DFT results

KRb₃Li₄Te₄ (P1̄, triclinic) by HISS (remark: doubtful: it includes the strain energy of another functional's geometry) → ΔE relative to the I4mm configuration -0.286 meV/atom
Hf$_{4}$Ag$_{3}$PdCu$_{4}$ (Amm2, no. 38) by HSE06 (remark: doubtful: it includes the strain energy of another functional's geometry) → ΔE relative to the I4mm configuration -0.533 meV/atom
BaSrCa$_{4}$P$_{2}$Bi$_{2}$ (P4mm, no. 99), P4mm order with 100% unlike pairs by PBEsol → ΔE relative to the I4mm configuration 4.622 meV/atom
Nb3MoAl4 (Pmm2) by r²SCAN (remark: doubtful: it includes the strain energy of another functional's geometry) → ΔE relative to the I4mm configuration -2.723 meV/atom
Pt2Ni2AgRu3 (Amm2) by PET-OMat-S (machine-learned potential) → ΔE relative to the I4mm configuration -56.20 meV/atom
Pt$_{2}$CoPdNi$_{4}$Si$_{4}$ (Pmm2, no. 25) by HSEsol (remark: doubtful: it includes the strain energy of another functional's geometry) → ΔE relative to the I4mm configuration -11.52 meV/atom
Hf3ScGe4Sb4 (P-1) by SOGGA (remark: doubtful: it includes the strain energy of another functional's geometry) → ΔE relative to the I4mm configuration 0.627 meV/atom
Rb$_{2}$I$_{3}$BrF$_{2}$ (Cmcm, no. 63), Amm2 order with 50% unlike pairs by optB88-vdW (remark: doubtful: it includes the strain energy of another functional's geometry) → ΔE relative to the I4mm configuration -3.435 meV/atom
GdCoPbSi$_{2}$ (Aem2, no. 39) by HSE06 (remark: doubtful: it includes the strain energy of another functional's geometry) → ΔE relative to the I4mm configuration -56.10 meV/atom
VWMoPd (P4/nmm, no. 129) by r2SCAN+SOC (remark: doubtful: it includes the strain energy of another functional's geometry) → ΔE relative to the I4mm configuration 45.45 meV/atom
CaPd$_{5}$AlGa (Cmmm, no. 65) by MS2 (remark: doubtful: it includes the strain energy of another functional's geometry) → ΔE relative to the I4mm configuration 0.252 meV/atom
PdRh$_{3}$Ni$_{4}$As$_{2}$P$_{2}$ (Pmm2, no. 25) by HSE12 (remark: doubtful: it includes the strain energy of another functional's geometry) → ΔE relative to the I4mm configuration 4.218 meV/atom
NbMoCo (Cm), Cm order by vdW-DF3-opt1 (remark: doubtful: it includes the strain energy of another functional's geometry) → ΔE relative to the I4mm configuration 87.94 meV/atom
IrCo$_{5}$Ni (Cmcm, no. 63) by HSE06 (remark: doubtful: it includes the strain energy of another functional's geometry) → ΔE relative to the I4mm configuration -24.80 meV/atom
K$_{4}$Ca$_{4}$AsP$_{3}$ (Pmm2, no. 25) by r²SCAN → ΔE relative to the I4mm configuration 0.088 meV/atom
SrLaVO4 (Cmcm) by OFR2 (remark: doubtful: it includes the strain energy of another functional's geometry) → ΔE relative to the I4mm configuration 3.917 meV/atom